Computed values

Crystal, Symmetry, Theory, Result
Lu₂MgWO₆, "P1, No. 1", r²SCAN+U, nearest neighbours (Mg–O) 1.97 Å; nearest neighbours (W–O) 1.99 Å; nearest neighbours (Lu–O) 2.18 Å
Sr₂Au₂Ga, "C2/c, No. 15", r2SCAN, nearest neighbours (Au–Ga) 2.70 Å; nearest neighbours (Sr–Au) 3.23 Å
TiV₃C₂P₂, "P3m1, No. 156", r2SCAN, nearest neighbours (V–C) 2.07 Å; nearest neighbours (Ti–C) 2.12 Å; nearest neighbours (V–P) 2.41 Å
MgPtGa, P63/mmc, r2SCAN, nearest neighbours (Pt–Ga) 2.52 Å; nearest neighbours (Mg–Pt) 2.92 Å
Pd8BiSb2, P-1, r2SCAN, nearest neighbours (Pd–Sb) 2.58 Å; nearest neighbours (Pd–Bi) 2.69 Å
AcPaS₄, "P4/mmm, No. 123", r²SCAN+rVV10, nearest neighbours (Pa–S) 2.80 Å; nearest neighbours (Ac–S) 3.00 Å
V₃Mn₃Si₂, "R32, No. 155", r2SCAN, nearest neighbours (V–Mn) 2.29 Å; nearest neighbours (Mn–Si) 2.55 Å
Rh2PtBi4, Fdd2, r2SCAN, nearest neighbours (Rh–Bi) 2.70 Å; nearest neighbours (Pt–Bi) 2.74 Å
Ce₂TeF₄, "R-3m, No. 166", r²SCAN+U, nearest neighbours (Ce–F) 2.40 Å; nearest neighbours (Ce–Te) 3.35 Å
Na₄Cr₃NpS₈, "R-3m, No. 166", r2SCAN, nearest neighbours (Cr–S) 2.48 Å; nearest neighbours (Np–S) 2.69 Å; nearest neighbours (Na–S) 2.72 Å
MgAg8In2, C2/m, r2SCAN, nearest neighbours (Ag–In) 2.87 Å; nearest neighbours (Ag–Ag) 2.89 Å; nearest neighbours (Mg–Ag) 2.91 Å
Fr₂HgPoS, "P2₁/m, No. 11", r²SCAN+rVV10, nearest neighbours (Hg–S) 2.42 Å; nearest neighbours (Hg–Po) 2.91 Å; nearest neighbours (Fr–S) 3.40 Å
Ca3Sn2S7, P63, r²SCAN+rVV10, nearest neighbours (Sn–S) 2.36 Å; nearest neighbours (Ca–S) 2.80 Å
YAgAu, "I4mm, No. 107", r2SCAN, nearest neighbours (Y–Ag) 2.96 Å; nearest neighbours (Y–Au) 3.01 Å
BaCoGa₆, "P4/mmm, No. 123", r2SCAN, nearest neighbours (Co–Ga) 2.55 Å; nearest neighbours (Ga–Ga) 2.56 Å; nearest neighbours (Ba–Ga) 3.36 Å
La₂CoCu₃, "Pmm2, No. 25", r2SCAN, nearest neighbours (Co–Cu) 2.43 Å; nearest neighbours (Cu–Cu) 2.45 Å; nearest neighbours (La–Co) 3.00 Å; nearest neighbours (La–Cu) 3.04 Å